Computed values

BaGa2Ge2 (I4/mmm), (100) surface, 8.9 Å film; HSE12s; work function 3.8 eV
L12 ZrPt3 (Pm-3m), (111) face, t_film = 6.9 Å; r²SCAN+D3(BJ); work function 5.0 eV
Ca2Pd2Au3 (C2/m), (001) surface, 6.4 Å film; r²SCAN+SOC; work function 4.5 eV
MnAsSe (P2_1/c), (001) face, t_film = 10.7 Å; DFT-PBEsol; work function 4.8 eV
Sc3NiAu2 (P-3m1), (10-10) surface, 4.0 Å film; DFT-PBEsol; work function 3.2 eV
Ag2Zn2Sn (P4/mbm), (100) face, t_film = 11.8 Å; DFT-PBEsol; work function 4.3 eV
LaAu6 (C2/c), (001) face, t_film = 8.9 Å; r²SCAN+SOC; work function 4.8 eV
AuAg2S2 (I4/mmm), (101) face, t_film = 10.8 Å; DFT-PBEsol; work function 5.4 eV
La2NiCuGe2 (P-6m2), (11-20) surface, 4.2 Å film; DFT (LDA); work function 3.9 eV
CoCu2Al8 (C2/m), (001) face, t_film = 9.9 Å; DFT-PBEsol; work function 4.1 eV
Ta3Al, (010) slab, ~10 Å thick, indexed on the ordered crystal's axes, outermost Al replaced by In; TM; work function 4.7 eV
NiCu3 (P-6m2), (11-20) face, t_film = 6.2 Å; DFT-r2SCAN (remark: doubtful); work function 4.5 eV
Ag4Cu (P4/nmm), (100) surface, 11.4 Å film; AM05; work function 4.1 eV
VAu (P2_1/m), (010) face, t_film = 5.5 Å; DFT-r2SCAN; work function 4.2 eV
Hf3Ti2In3 (P63/mcm), (11-20) surface, 8.2 Å film; DFT-r2SCAN; work function 4.5 eV
MgZnIn, (11-20) slab, thickness ≈ 9 Å, Tl substituted for the outermost In; vdW-DF3-opt1; work function 4.2 eV
NbWMo2 (Immm), (100) surface, 7.9 Å film; optB88-vdW; work function 4.0 eV
Y3IrPd2Al3 (P-62m), (10-10) face, t_film = 12.1 Å; HISS; work function 3.0 eV
Sc4STe5 (C2/m), (100) surface, 8.4 Å film; MS-B86bl; work function 4.7 eV
Cu2MnSiS4 (I-42m), (100) face, t_film = 7.9 Å; DFT-PBEsol; work function 5.9 eV
SrAgZn2In (Imm2), (100) face, t_film = 4.3 Å; optPBE-vdW; work function 3.6 eV
Y3C2, (11-20) film, about 7 Å thick; DFT-HSE06 (remark: doubtful: this k-mesh is coarse for a metal); work function 2.4 eV
Co2B (dicobalt boride) (I4/mcm), (100) face, t_film = 4.9 Å; DFT-HSE06 (remark: doubtful); work function 3.6 eV
Ti2Sn, (10-10) slab, thickness ≈ 8 Å, Ga substituted for the outermost Sn; PBEsol+SOC; work function 3.9 eV
TiRuCoAl (F-43m), (110) face, t_film = 8.3 Å; DFT-r2SCAN; work function 4.5 eV
Mo2C, (11-20) film, about 10 Å thick, with Cr for the outermost Mo; DFT-r2SCAN (remark: doubtful); work function 4.2 eV
Ti3Ni2 (P4/mmm), (110) face, t_film = 4.2 Å; r²SCAN+rVV10; work function 4.1 eV
WReS2Se2 (Cm), sheet, 2 layers; MS-B86bl; work function 3.9 eV
Ti4SnC2P (P-6m2), (11-20) surface, 4.7 Å film; r²SCAN+D3(BJ)-ATM; work function 3.9 eV
Pd5Ag (P4/mmm), (110) surface, 11.7 Å film; MS1; work function 4.9 eV
ordered Hf0.5Zr0.5Ge (Pmc2_1), (110) face, t_film = 9.4 Å; DFT-PBEsol; work function 3.3 eV
V7W2Mo2 (C2/m), (100) face, t_film = 10.8 Å; DFT-r2SCAN; work function 3.5 eV